When aqueous-phase [Fe(CHO<sub>2</sub>)(H<sub>2</sub>O)<sub>5</sub>]2+ (octahedral, sextet, ligand bound by 1 carboxyl O; ligand, in any protonation state: formate) is calculated with B3LYP-D4/C-PCM with 12 explicit outer waters, the d<sub>av</sub>(Fe–O_carboxyl) is 2.004 Å, the d<sub>avg</sub>(Fe–OH₂) is 2.040 Å, the n<sub>HB</sub> donated to outer-shell waters is 9 and the number of hydrogen bonds donated to the solute by outer-shell water molecules is 1. We ran B3LYP-D4/C-PCM with 12 explicit outer waters on the uncharged aqueous species [Fe(C<sub>2</sub>O<sub>4</sub>)(H<sub>2</sub>O)<sub>4</sub>] (octahedral, quintet, ligand bound by 2 carboxyl O; ligand, in any protonation state: oxalate) and found that its d<sub>av</sub>(Fe–O_carboxyl) is 2.137 Å, its d<sub>avg</sub>(Fe–OH₂) is 2.173 Å, its n<sub>HB</sub> donated to outer-shell waters is 8 and its number of hydrogen bonds donated to the solute by outer-shell water molecules is 6. When [Fe(C<sub>3</sub>H<sub>5</sub>NO<sub>2</sub>S)(H<sub>2</sub>O)<sub>3</sub>]+ in water (octahedral, sextet, ligand bound by 1 amine N, 1 carboxyl O and 1 thiol S; ligand, in any protonation state: L-cysteinate) is calculated with B3LYP-D4/C-PCM with 12 explicit outer waters (remark: a ligand is largely a radical, so the oxidation state is only formal), the d<sub>av</sub>(Fe–O_carboxyl) is 2.067 Å, the average Fe–N(amine) bond length is 2.164 Å, the mean bond length from Fe to the ligand's thiol S is 2.367 Å, the d<sub>avg</sub>(Fe–OH₂) is 2.100 Å, the n<sub>HB</sub> donated to outer-shell waters is 8 and the number of hydrogen bonds donated to the solute by outer-shell water molecules is 5.